(Gd, Si)-codoped HfO2 in the antipolar Pbca structure (6.25% and 3.12% cation substitution, respectively, with compensating vacancies at 1.56% of O sites), stress-free, Hf29Gd2SiO63 SQS supercell, one configuration | LDA (remark: not checked against measurements) | E − E_Pca2_1 -13.6 meV per formula unit
P42/nmc tetragonal ZrO2 containing 3.12% titanium on the metal sites, stress-free, Zr31TiO64 SQS supercell, one configuration | r2SCAN+rVV10 (remark: this method missed its lab check) | E − E_Pca2_1 21.1 meV per formula unit
dual cation-doped m-ZrO2 (P21/c) with Gd on 6.25% and Sc on 6.25% of cation sites and charge-compensating vacancies on 3.12% of O sites, stress-free, Zr28Gd2Sc2O62 SQS supercell, one configuration | PBEsol (remark: not checked against measurements; a more distorted form of the stress-free polar phase is lower) | E − E_Pca2_1 -39.5 meV per formula unit
P21/c-phase ZrO2 with 12.5% of the cation sites taken by Al and 6.25% of the anion sites taken by F, stress-free, Zr28Al4O60F4 SQS supercell, one configuration | LDA (remark: not checked against measurements; the polar phase is strongly distorted; a more distorted form of the stress-free polar phase is lower) | E − E_Pca2_1 -50.1 meV per formula unit